Within r2SCAN, tetragonal (P42/nmc) HfO2 with Al on 6.25% of the cation sites and compensating vacancies on 1.56% of the O sites (clamped to the polar phase's (001) plane at -2% biaxial strain, in its own lowest orientation, one quasi-random Hf30Al2O63 cell) (remark: not checked against measurements; the tetragonal cell is distorted, and is tetragonal only on average) is found to have a shortest cell edge in the pseudocubic setting of 4.910 Å, an intermediate pseudocubic lattice parameter of 5.139 Å and a longest pseudocubic lattice parameter of 5.211 Å.
Ca-substituted polar orthorhombic Hf0.5Zr0.5O2 with Ca on 3.12% of cation sites and 1.56% of the O sites vacant to compensate it (+2% biaxial strain relative to the polar phase's (001) plane, lowest-energy orientation for this phase, one Zr16Hf15CaO63 SQS cell) was studied in r2SCAN+rVV10 (remark: not checked against measurements), where its shortest cell edge in the pseudocubic setting equals 4.989 Å, its intermediate pseudocubic lattice parameter equals 5.146 Å and its longest pseudocubic lattice parameter equals 5.358 Å.
Within r2SCAN+rVV10, monoclinic (P21/c) ZrO2 with La on 6.25% of cation sites and F on 3.12% of anion sites (zero pressure, one Zr30La2O62F2 SQS) (remark: not checked against measurements) is found to have a shortest cell edge in the pseudocubic setting of 5.175 Å, an intermediate pseudocubic lattice parameter of 5.269 Å and a longest pseudocubic lattice parameter of 5.317 Å.
Within r2SCAN+rVV10, non-polar orthorhombic (Pbcn) HfO2 with Te on 12.5% of the cation sites (stress-free, one quasi-random Hf28Te4O64 cell) (remark: not checked against measurements) is found to have a shortest cell edge in the pseudocubic setting of 4.986 Å, an intermediate pseudocubic lattice parameter of 5.210 Å and a longest pseudocubic lattice parameter of 5.628 Å.
Within LDA, Si-doped polar orthorhombic HfO2 (Pca2₁) with Si on 6.25% of cation sites (-2% biaxial strain relative to the polar phase's (111) plane, lowest-energy orientation for this phase, one Hf30Si2O64 SQS cell) (remark: not checked against measurements) is found to have a shortest cell edge in the pseudocubic setting of 4.913 Å, an intermediate pseudocubic lattice parameter of 4.933 Å and a longest pseudocubic lattice parameter of 5.181 Å.
yttrium-doped tetragonal Hf0.5Zr0.5O2 (space group P42/nmc) with Y on 12.5% of its cation sites and compensating vacancies on 3.12% of its O sites (zero pressure, one Hf14Zr14Y4O62 SQS) was studied in HSE06 (remark: not checked against measurements; the tetragonal cell is distorted, and is tetragonal only on average), where its shortest cell edge in the pseudocubic setting equals 5.113 Å, its intermediate pseudocubic lattice parameter equals 5.113 Å and its longest pseudocubic lattice parameter equals 5.160 Å.
Within LDA, antipolar Pbca HfO2 co-doped with 6.25% La and 6.25% Al on the cation sublattice and charge-compensated by 3.12% vacancies on the O sublattice (zero pressure, one Hf28La2Al2O62 SQS) (remark: not checked against measurements) is found to have a shortest cell edge in the pseudocubic setting of 4.988 Å, an intermediate pseudocubic lattice parameter of 5.047 Å and a longest pseudocubic lattice parameter of 5.137 Å.
Within r2SCAN+rVV10, Al/Ta co-doped tetragonal HfO2 (P42/nmc) with 6.25% Al and 6.25% Ta on the cation sites (-2% biaxial strain relative to the polar phase's (001) plane, lowest-energy orientation for this phase, one Hf28Al2Ta2O64 SQS cell) (remark: not checked against measurements; the tetragonal cell is distorted, and is tetragonal only on average) is found to have a shortest cell edge in the pseudocubic setting of 4.880 Å, an intermediate pseudocubic lattice parameter of 5.129 Å and a longest pseudocubic lattice parameter of 5.252 Å.